Q: What does r2SCAN give for NbGaF6 (niobium gallium fluoride) (No. 149) (remark: doubtful: it relaxed to a cell whose proportions differ from the given one's by over 8%)?
A: The C13 is 13.10 GPa, the C33 is 31.53 GPa, the C44 is 7.90 GPa, the ν_VRH is 0.369, the longitudinal wave velocity of the polycrystalline aggregate is 2.212 km/s and the polycrystalline transverse sound velocity is 1.009 km/s.

Q: What does r2SCAN give for In2AlGaB2N6 (P1)?
A: The formation energy is -0.6 eV per atom.

Q: What does HSE06 give for GaAlS2Se (No. 8) (under biaxial strain of +1% in the (100) plane)?
A: The V/N is 24 Å^3/atom.

Task: estimate the r2SCAN+D3(BJ) result for AgGeSeS2 (No. 12) (under biaxial strain of -1.5% in the (001) plane).
Answer: largest Ag–ligand distance in the first coordination shell 2.601 angstrom and strain component in the direction normal to (001) 1.623 %

Task: estimate the PBEsol result for Hf2RuAl3 intermetallic (No. 166).
Answer: ρ(300 K) 48 μΩ·cm

Task: estimate the PBEsol result for Pb2ScNbO6 (lead scandium niobium oxide) (No. 123) (remark: doubtful).
Answer: electron effective mass m* 0.43 m0

Task: estimate the r2SCAN result for InGa3TiSb5 (indium gallium titanium antimonide) (No. 160) (in the InGa3AlSb5 lattice).
Answer: near-Fermi-level density of states (DOS, window half-width ≈ 0.2 eV) 0.241 states/eV per atom, spin polarization ratio near the Fermi energy 95.71 % and maximum spin magnetic moment on a single atom 0.946 μB

Q: What does PBEsol give for BeCd2ZnTe4 (R3m)?
A: The electron effective mass m* is 0.10 m0.

Task: estimate the r2SCAN+D4 result for BaSrPF (No. 129).
Answer: formation energy -2.2 eV per atom

Q: What does r2SCAN-L give for CaRh2Ge2 (I4/mmm)?
A: The formation energy is -0.8 eV per atom.

Task: estimate the r2SCAN result for RbAuF6 (rubidium gold fluoride) (No. 166).
Answer: static k value 4

Task: estimate the r2SCAN result for LaPtGe3 (lanthanum platinum germanide) (No. 107) (uniaxial [001] strain of -1.5%).
Answer: strain averaged over the two transverse directions 0.452 %

Q: What does LDA give for RbLiCl2 (rubidium lithium chloride) (No. 129)?
A: The lowest optical phonon frequency at Γ (imaginary shown as negative) is 40.66 cm^-1.

Q: What does PBE0 give for Pb2Hg2ZnS5 (lead mercury zinc sulfide) (No. 119)?
A: The calculated band-gap energy is 2.0 eV.

Q: What does DD-RSH-CAM give for Ga4Se3S5 (No. 1) (under biaxial strain of -2.4% in the (001) plane)?
A: The calculated band-gap energy is 2.2 eV.

Q: What does r2SCAN give for Cu2ZnSnSe4 (copper zinc tin selenide) (No. 111)?
A: The crystallographic density D_x is 5.632 g/cm3, the average nearest-neighbor distance ⟨d_NN⟩ is 2.439 angstrom, the cell parameter a is 5.692 angstrom, the cell parameter along the c axis is 5.706 angstrom and the avg. distance from Se to its 4 NNs is 2.469 angstrom.
As measured, Cu2ZnSnSe4 (I-4) has a density of 5.643 g/cm³ (calculated from measured lattice parameters).